Computed values

HSE06 gives the point defect N_i in zinc-blende AlP a nearest-neighbor N-P distance (charge state +2) of 1.64 angstrom, a nearest-neighbor N-P distance (charge state +1) of 1.61 angstrom, a nearest-neighbor N-P distance (charge state 0) of 1.65 angstrom and a nearest-neighbor N-P distance (charge state -1) of 1.71 angstrom.